Computed values

[B2GP-PLYP-D3(BJ)//ωB97X-D3(BJ)] gaseous PdMe2(PMe3), name: dimethyl(trimethylphosphine)palladium (remark: not checked against measurements): vertical ionization energy = 7.62 eV, adiabatic ionization energy (the cation is rearranged) = 5.80 eV, adiabatic electron affinity = 0.30 eV, anion vertical detachment energy = 0.66 eV
[PBE0-D3(BJ)//ωB97X-D3(BJ)] gaseous VCl3(OtBu), name: (tert-butoxo)trichlorovanadium (remark: not checked against measurements): vertical ionization energy = 8.62 eV, adiabatic ionization energy = 8.21 eV, vertical electron affinity = 2.54 eV, adiabatic electron affinity = 3.17 eV, anion vertical detachment energy = 3.69 eV
[ωB97M-V//ωB97X-D3(BJ)] gaseous GaCl2(NiPr2), name: dichloro(diisopropylamido)gallium: vertical ionization energy = 8.43 eV
[CCSD(T)//ωB97X-D3(BJ)] gaseous BMe3(OMe2), name: (dimethyl ether)trimethylboron (remark: not checked against measurements): vertical ionization energy = 9.90 eV, adiabatic ionization energy = 8.35 eV
[r²SCAN-D4//ωB97X-D3(BJ)] gaseous P(NHMe)3, name: tris(methylamino)phosphine (remark: not checked against measurements): vertical ionization energy = 7.55 eV, adiabatic ionization energy = 6.79 eV
[r²SCAN-D4//ωB97X-D3(BJ)] gaseous W(CO)5(thf), name: pentacarbonyl(tetrahydrofuran)tungsten (remark: not checked against measurements): vertical ionization energy = 7.52 eV, adiabatic ionization energy = 7.40 eV, vertical electron affinity = 0.65 eV, adiabatic electron affinity (the anion is in loosely held pieces) = 1.33 eV, anion vertical detachment energy (the anion is in loosely held pieces) = 2.54 eV
[CCSD(T)//ωB97X-D3(BJ)] gaseous LaCl2(NEt2), name: dichloro(diethylamido)lanthanum (remark: not checked against measurements): vertical ionization energy = 8.35 eV, adiabatic ionization energy = 7.53 eV, vertical electron affinity = 0.90 eV, adiabatic electron affinity = 1.02 eV, anion vertical detachment energy = 1.12 eV
[PBE0-D3(BJ)//ωB97X-D3(BJ)] gaseous NbCl5(py), name: pentachloro(pyridine)niobium (remark: not checked against measurements): vertical ionization energy = 9.79 eV, adiabatic ionization energy = 9.23 eV, vertical electron affinity = 2.44 eV, adiabatic electron affinity = 2.79 eV, anion vertical detachment energy = 3.01 eV
[B2GP-PLYP-D3(BJ)//ωB97X-D3(BJ)] gaseous Mg(OH)(dmap), name: (1-dimethylamino-2-propoxo)(hydroxo)magnesium (remark: not checked against measurements): vertical ionization energy = 8.86 eV, adiabatic ionization energy (the cation is rearranged) = 8.06 eV
[ωB97M-V//ωB97X-D3(BJ)] gaseous Ti(OMe)3(OSiMe3), name: trimethoxo(trimethylsiloxo)titanium (remark: not checked against measurements): vertical ionization energy = 9.66 eV, adiabatic ionization energy = 8.71 eV, adiabatic electron affinity = 0.66 eV, anion vertical detachment energy = 1.57 eV
[B2GP-PLYP-D3(BJ)//ωB97X-D3(BJ)] gaseous PtCl2(cod), name: dichloro(1,5-cyclooctadiene)platinum (remark: not checked against measurements): vertical ionization energy = 8.83 eV, adiabatic ionization energy = 8.83 eV, vertical electron affinity = 0.39 eV, adiabatic electron affinity = 1.15 eV, anion vertical detachment energy = 1.89 eV
[r²SCAN-D4//ωB97X-D3(BJ)] gaseous La(SiMe3)Cl2, name: dichloro(trimethylsilyl)lanthanum (remark: not checked against measurements): vertical ionization energy = 7.40 eV, adiabatic ionization energy = 6.63 eV, vertical electron affinity = 0.84 eV, adiabatic electron affinity (the anion is rearranged) = 1.27 eV, anion vertical detachment energy (the anion is rearranged) = 1.53 eV
[CCSD(T)//ωB97X-D3(BJ)] gaseous Si(SiMe3)F3, name: trifluoro(trimethylsilyl)silane: vertical ionization energy = 10.65 eV, adiabatic ionization energy = 9.52 eV
[CCSD(T)//ωB97X-D3(BJ)] gaseous FeBr2(CO)2, name: dibromodicarbonyliron (remark: not checked against measurements): vertical ionization energy = 8.87 eV
[CCSD(T)//ωB97X-D3(BJ)] gaseous AlBr3(PMe3), name: tribromo(trimethylphosphine)aluminium (remark: not checked against measurements): vertical ionization energy = 9.78 eV, adiabatic ionization energy = 9.16 eV, adiabatic electron affinity = 0.14 eV, anion vertical detachment energy = 1.62 eV